Computed values

When Al8Mo11ReN24 [C2] is calculated with r2SCAN meta-GGA, the bulk modulus is 283 GPa.
We ran r2SCAN meta-GGA on the (010) surface of MgRhIr2O8 [Immm] and found that its surface energy is 1.0 J/m².
We ran r2SCAN meta-GGA on austinite calcium zinc arsenate hydroxide and found that its calculated band gap is 3.5 eV.
When Y2Co3Si6 [P-3m1] is calculated with r2SCAN meta-GGA, the net magnetic moment is 0.0 μB per atom.
When a (001) slab of lanthanum orthoarsenate (LaAsO4) [I4_1/a, No. 88] is calculated with r2SCAN meta-GGA, the surface energy is 0.8 J/m².
We ran r2SCAN+rVV10 on rubidium perrhenate (RbReO4) [Pnma, No. 62] and found that its volume is 18 Å³ per atom.
We ran r2SCAN+U on Ac2Zn2O5 [Pnma] and found that its density is 8.40 g/cm³ and its energy above competing phases is 20 meV/atom.
When BaAl2HfO6 [P-1, No. 2] is calculated with HSE06 hybrid DFT, the calculated least direct gap is 6.52 eV.
When TiWB2 [Amm2] is calculated with r2SCAN meta-GGA, the net magnetic moment is 0.0 μB per atom.
When ScSe3 [P-31m, No. 162] is calculated with rev-vdW-DF2, the net magnetic moment is 0.0 μB per atom.
We ran r2SCAN meta-GGA on the (110) Ta5Zn surface [P4/mmm, No. 123] and found that its surface energy is 2.6 J/m².
We ran HSE06 hybrid DFT on CaScTiO4F [Pnma, No. 62] and found that its net magnetic moment is 0.0 μB per atom.